Calculated properties

Compound & Space group & System & Functional & Result \\
\hline
B2NP & Pmn21 & -1.5% uniaxial strain along [010] & DFT-r2SCAN & frequency of the lowest Γ-point optical mode (negative values denote imaginary frequencies) 239.3 cm⁻¹; directionally averaged lattice thermal conductivity κ$_{L}$ at 300 K 54.00 W/mK; κ$_{l}$,avg (300 K, no isotope scattering) 56.70 W/mK \\
RbMgCl3 & Pm-3m & - & r²SCAN+D4 & frequency of the lowest Γ-point optical mode (negative values denote imaginary frequencies) 75.81 cm⁻¹; mean clamped-ion dielectric constant 2.720; long-wavelength refractive index n$_{∞}$ averaged over polarisation directions 1.649; optical anisotropy Δn (n$_{e}$ − n$_{o}$) 0.000 \\